First-principles data

1. Au3 Ba2 (R-3m), (11-20) surface plane, 11.9 Å slab: DFT-r2SCAN WF 2.76 eV
2. Al1 Ba1 Zn2 (R3m), (11-20) surface plane, 4.3 Å slab: vdW-DF-cx WF 2.62 eV
3. HfRhCuAl (F-43m), (110) surface, 8.8 Å film: DFT-PBEsol WF 4.15 eV
4. Pt2 Sc1 Si2 (P4/nmm), (100) surface plane, 9.7 Å slab: DFT-HSE06 WF 4.56 eV
5. Co1 Nb1 Ru1, (11-20)-oriented film, slab thickness of about 8 Å: DFT-HSE06 WF 4.66 eV
6. B2 Nb3 (P4/mbm), (101) surface plane, 4.3 Å slab: r2SCAN+SOC WF 3.71 eV; vs experiment: B2 Nb3 (P4/mbm): work function = 3.35 eV (extrapolated to 0 K from linear high-temperature dependence)
7. Al5 Co4 Ir1 (P4/mmm), (101) surface plane, 11.2 Å slab: BEEF-vdW WF 4.29 eV
8. SrRuGa (P4/nmm), (101) surface, 15.1 Å film: DFT-HSE06 WF 3.69 eV
9. Sc3Ir2Zn (P4/mmm), (110) surface, 9.0 Å film: DFT-HSE06 WF 3.95 eV
10. Y2SnN (R-3m), (11-20) surface, 7.0 Å film: DFT-PBEsol WF 3.01 eV
11. Si1 Ta3 (I-4), (110) surface plane, 14.4 Å slab: DFT (LDA) WF 4.13 eV
12. Sb2 Sr2 Te1, (101)-oriented film, film thickness ~12 Å, plane indexed on the ordered lattice, Nb replacing the outermost Sb atoms: HSEsol+SOC (remark: doubtful: this k-mesh is coarse for a metal) WF 2.63 eV
13. Co2 Ni2 Pt1, (10-11)-oriented film, ~9 Å thick, indexed on the ordered crystal's axes: DFT-PBEsol WF 4.92 eV
14. MgTi5 (P-6m2), (11-20) surface, 8.8 Å film: DFT-PBEsol WF 3.40 eV
15. Co3PtPd2 (C2/m), (100) surface, 10.9 Å film: DFT-HSE06 WF 4.46 eV
16. Ti2Cr2CN3 (R-3m), (11-20) surface, 4.4 Å film: TASK (remark: doubtful) WF 3.84 eV